Calculated properties

luzonite Ga3AlAs4 (P-43m), interstitial Ar, an ordered alloy | HSE06 hybrid DFT | shortest Ar–Al bond length, q = 0 2.55 angstrom